First-principles data

Ni2GeSi (space group Pmc21, No. 26) by SevenNet-l3i5 (machine-learned potential) → G_VRH 49.45 GPa, Hill-averaged Young's modulus 134.8 GPa
TiWCo4 (space group F-43m, No. 216) by EAM (force field) → G_VRH 75.80 GPa, Hill-averaged Young's modulus 201.2 GPa, C11 273.3 GPa, C12 154.1 GPa, C44 89.05 GPa, ν_VRH 0.327
NbZr3O8 (space group Pmmm) by PBEsol → G_VRH 105.0 GPa, Hill-averaged Young's modulus 277.9 GPa, ν_VRH 0.323, longitudinal wave speed c_L in a polycrystal 7.904 km/s, S-wave velocity of the polycrystalline material 4.042 km/s, θ_D from elastic constants 612.8 K
Hf3CN (space group R-3, No. 148) by PET-OMat-S (machine-learned potential) → G_VRH 109.1 GPa, Hill-averaged Young's modulus 275.4 GPa, C11 339.9 GPa, C12 127.6 GPa, C13 108.8 GPa, C33 364.4 GPa